Simulation summary

RuNiAl3 (I4mm), (110) surface, 4.3 Å film by DFT (PBEsol) => electronic DOS in a window of about ±0.2 eV centered on the Fermi energy 0.557 states/eV per atom
rutile-type RuO2, point defect Sb_Ru, 1 in every 8 substituted by DFT (PBE) => electronic DOS in a window of about ±0.4 eV centered on the Fermi energy 0.586 states/eV per atom
InAl3O6 (R3) by DFT (PBEsol) => calculated widest DOS gap near the Fermi level E_F 3.704 eV, calculated highest occupied to lowest unoccupied eigenvalue gap 3.704 eV
Cl1 Cs1 F1 H1 (010) surface (Ima2), 3.4 Å thick by LAK (remark: doubtful: it includes the strain energy of another functional's geometry) => E_surf 0.20 J/m^2
Ge1 Ru2 Si1 (100) surface (P21), 19.2 Å thick by RPBE (remark: doubtful: it includes the strain energy of another functional's geometry) => E_surf 1.57 J/m^2
As2S3 (C2/m), Sn substituting for As (3-fold site), 12.5% Sn by r2SCAN+rVV10 => calculated widest DOS gap near the Fermi level E_F 0.800 eV, calculated highest occupied to lowest unoccupied eigenvalue gap 0.000 eV; vs experimental value: undoped As2S3 (amorphous, glass): optical gap = 2.39 eV (approximate)
Ga3 In1 Mg2 O8 (R-3m), point defect V_Mg[0], relative to the pure elements, supercell of 28 atoms by DFT-LDA (remark: doubtful: it includes the strain energy of another functional's geometry) => E_form 9.40 eV
B5 C1 La1 (P4mm) by DFT (PBE) => unit-cell parameter a 4.166 Å, cell length c 3.952 Å
Al1 In1 S3 (R32) by DFT (PBEsol) => formation energy per atom -0.83 eV atom⁻¹
Al1 Ga1 N2 (Cm) by DFT (PBEsol) => average volume per atom 10.9 Å^3/atom
Ag2 Ba1 S2 (11-20) surface (P-3m1), 4.3 Å thick by DFT (PBE) => E_vac − E_CBM 2.54 eV
Y2TaNbO8 (C2) by AM05 => calculated widest DOS gap near the Fermi level E_F 3.694 eV, calculated highest occupied to lowest unoccupied eigenvalue gap 3.694 eV